Simulation summary

DFT-r2SCAN gives the (150) facet of Ti₂Sn₃O₁₀ (Pca2₁) an ionization energy of 7.13 eV.
r2SCAN+rVV10 gives the (010) surface of GaSCl (Pnnm) an ionization energy of 7.96 eV.
r2SCAN+rVV10 gives the (112̄0) facet of CsGe₇P₁₅ (R3m) an ionization energy of 4.69 eV.
DFT-r2SCAN gives the (100) facet of Rb₂PbUO₆ (Fm3̄m) an ionization energy of 4.48 eV.
DFT-r2SCAN predicts that the (101) facet of ordered KGa₀.₅Al₀.₅Sn₂ (P2₁) has an ionization energy of 3.31 eV.
DFT-r2SCAN gives the (0001) facet of BaSr₂(AsO₄)₂ (R3̄m) an ionization energy of 5.14 eV.
DFT-r2SCAN predicts that the (110) surface of BeB2CN4 (I-42m) has an ionization energy of 5.60 eV.
DFT-r2SCAN predicts that the (110) facet of MgBeS₂ (Pna2₁) has an ionization energy of 6.97 eV.
r2SCAN+rVV10 predicts that the (0001) surface of Li2ThP2 (P-3m1) has an ionization energy of 3.82 eV.
DFT-r2SCAN gives the (100) facet of dreyerite (bismuth vanadate) an ionization energy of 7.67 eV.
DFT-r2SCAN gives the (121) facet of Li₂MgNiO₄ (P2/c) (spin-paired calculation) an ionization energy of 5.70 eV.
r2SCAN+U gives the (112̄3) facet of Sc₃MoO₆ (R3̄) an ionization energy of 4.76 eV.